Calculated properties

1. Mg2ScZrAu2Ag2 [P-4m2], Ta substituting for Zr, 1 in 4: GGA-PBEsol substitution energy E_sub 1.55 eV